According to r2SCAN, carbon in an interstitial position in α-alumina in #167 (overall spin moment 0 μB when the defect charge is 0, 1 μB when it is -1) (remark: a lower electronic state was found; from an extrapolated curve; such barriers missed their lab check, and real ones can be far lower) has a hole capture barrier E_b (classical, CCD, initial charge state q = -1) of 1.12 eV.

According to DD-r2SCAN, hydrogen in an interstitial position in β-silicon nitride (M_tot = 0 μ_B at q = +1, M_tot = 1 μ_B at q = 0, metastable state at q = +1) (remark: a lower electronic state was found; one charge is never the lowest (negative U); one vibration describes it poorly; from an extrapolated curve; such barriers missed their lab check, and real ones can be far lower) has an electron capture barrier E_b (classical, CCD, initial charge state q = +1) of 0.01 eV, a non-radiative electron-capture barrier by Marcus theory, starting from charge state +1 of 0.03 eV and a hole capture barrier from Marcus theory (initial charge state 0) of 0.01 eV.

At the r2SCAN level, manganese on the lanthanum site in hexagonal lanthanum oxide in #164 (M_tot = 3 μ_B at q = +1, M_tot = 4 μ_B at q = 0, metastable state at q = 0) (remark: one charge is never the lowest (negative U); from an extrapolated curve; such barriers missed their lab check, and real ones can be far lower) shows an electron capture barrier E_b (classical, CCD, initial charge state q = +1) of 0.33 eV.

According to HSE06, rhodium on the hafnium site in monoclinic hafnium oxide (overall spin moment 1 μB when the defect charge is 0, 0 μB when it is -1) (remark: the host also self-traps holes; from an extrapolated curve; such barriers missed their lab check, and real ones can be far lower) has a hole capture barrier E_b (classical, CCD, initial charge state q = -1) of 0.33 eV.

According to r2SCAN, silver on the silicon site in 4H-silicon carbide (Si(h) site, total magnetization 2 μ_B (q = -1) and 1 μ_B (q = -2)) (remark: the spin is unsure; from an extrapolated curve; such barriers missed their lab check, and real ones can be far lower) has an electron capture barrier E_b (classical, CCD, initial charge state q = -1) of 0.45 eV.

At the DD-r2SCAN level, tellurium on the oxygen site in monoclinic zirconia in #14 (O site type: 3 × Zr at mean 2.09 Å, spin polarization 0 μB at q = +2 and 1 μB at q = +1, metastable minimum used for q = +1) (remark: it has rearranged away from the named sites; one charge is never the lowest (negative U); the host also self-traps holes; such barriers missed their lab check, and real ones can be far lower) shows a hole capture barrier E_b (classical, CCD, initial charge state q = +1) of 1.10 eV and a hole capture barrier from Marcus theory (initial charge state +1) of 0.64 eV.

According to DD-r2SCAN, an indium monovacancy in c-indium oxide (In site type: 6 × O at mean 2.18 Å, spin polarization 1 μB at q = -2 and 0 μB at q = -3, metastable minimum used for q = -2) (remark: one charge is never the lowest (negative U); such barriers missed their lab check, and real ones can be far lower) has an electron capture barrier E_b (classical, CCD, initial charge state q = -2) of 0.00 eV and a non-radiative electron-capture barrier by Marcus theory, starting from charge state -2 of 0.00 eV.

At the r2SCAN level, the germanium–hydrogen complex (Ge_Si–H_i) in silicon (overall spin moment 0 μB when the defect charge is +1, 1 μB when it is 0) (remark: one charge is never the lowest (negative U); from an extrapolated curve; such barriers missed their lab check, and real ones can be far lower) shows an electron capture barrier E_b (classical, CCD, initial charge state q = +1) of 0.21 eV.

At the r2SCAN level, a zinc-on-gallium antisite defect in IGZO in #10 (cation-ordered structure, total magnetic moment 2 μB for q = +1 and 1 μB for q = 0, metastable configuration at q = +1) (remark: one charge would lose its carrier to a band; depends on the cell's size; such barriers missed their lab check, and real ones can be far lower) shows a hole capture barrier E_b (classical, CCD, initial charge state q = 0) of 0.14 eV.

At the HISS level, the vacancy–fluorine complex (V_Ge–F_i) in germanium (overall spin moment 2 μB when the defect charge is -1, 1 μB when it is -2) (remark: the spin is unsure; the carrier changes its orbital on the way; one vibration describes it poorly; from an extrapolated curve; such barriers missed their lab check, and real ones can be far lower) shows an electron capture barrier E_b (classical, CCD, initial charge state q = -1) of 0.00 eV.

At the HSE06 level, nitrogen on the oxygen site in monoclinic gallium oxide (O sublattice position coordinated by 3 Ga atoms, mean separation 1.87 Å, total spin magnetization 0 μB (charge state +1), 1 μB (charge state 0)) (remark: a lower electronic state was found; the host also self-traps holes; such barriers missed their lab check, and real ones can be far lower) shows a hole capture barrier E_b (classical, CCD, initial charge state q = 0) of 0.16 eV.

According to HISS, ruthenium on the gallium site in gallium phosphide (overall spin moment 1 μB when the defect charge is 0, 2 μB when it is -1) (remark: the spin is unsure; from an extrapolated curve; such barriers missed their lab check, and real ones can be far lower) has an electron capture barrier E_b (classical, CCD, initial charge state q = 0) of 0.84 eV and a hole capture barrier E_b (classical, CCD, initial charge state q = -1) of 1.89 eV.

According to r2SCAN, Ga on N's site in wurtzite GaN in P63mc (net spin 1 μB at charge -1 and 0 μB at charge -2) (remark: the carrier changes its orbital on the way; one charge would lose its carrier to a band; such barriers missed their lab check, and real ones can be far lower) has an electron capture barrier E_b (classical, CCD, initial charge state q = -1) of 0.28 eV, a non-radiative electron-capture barrier by Marcus theory, starting from charge state -1 of 0.28 eV and a hole capture barrier from Marcus theory (initial charge state -2) of 2.36 eV.

According to HSE06, hydrogen in an interstitial position in carbon in #227 (overall spin moment 0 μB when the defect charge is +1, 1 μB when it is 0) (remark: from an extrapolated curve; such barriers missed their lab check, and real ones can be far lower) has an electron capture barrier E_b (classical, CCD, initial charge state q = +1) of 0.62 eV.

At the r2SCAN level, Mg on Si's site next to interstitial H in α-quartz SiO2 in P3221 (net spin 1 μB at charge 0 and 0 μB at charge -1) (remark: from an extrapolated curve; such barriers missed their lab check, and real ones can be far lower) shows a hole capture barrier E_b (classical, CCD, initial charge state q = -1) of 0.18 eV.

According to DD-r2SCAN, iridium in an interstitial position in gallium arsenide (M_tot = 2 μ_B at q = +1, M_tot = 1 μ_B at q = 0, metastable state at q = +1) (remark: the spin is unsure; from an extrapolated curve; such barriers missed their lab check, and real ones can be far lower) has a hole capture barrier E_b (classical, CCD, initial charge state q = 0) of 0.01 eV.